[ωB97M-V//r²SCAN+rVV10] a-SiO2 with a surface OH coverage of 4.1 per nm², reaction [C4H12NSi]* + Mo(MeCp)(CO)2(NO) → [C4H12NSi]Mo(MeCp)(CO)(NO)* + CO (Mo(MeCp)(CO)2(NO) = dicarbonyl(methylcyclopentadienyl)(nitrosyl)molybdenum) at a full inhibitor layer of bis(dimethylamino)dimethylsilane (bound by SiMe2(NMe2)2 + H* → SiC4H12N* + C2H7N; 2.1 per nm²), 1.45 nm² cell (remark: not checked against measurements; one patch of a glass that a learned potential made; the slab has a lower form): energy of the adsorbed products relative to the separated reactants = 0.14 eV, overall energy change of reaction from isolated reactants to isolated products = 0.32 eV
[rev-vdW-DF2//r²SCAN+rVV10] bare cubic TaN(100), distorted, reaction butanal → C4H7O* + H* (by C-H scission, with the H going to the surface's N), 1.54 nm² cell (remark: not checked against measurements; its electronic state is in doubt; the ideal slab's distortion is peculiar to this cell): energy of the adsorbed products relative to the separated reactants = -1.27 eV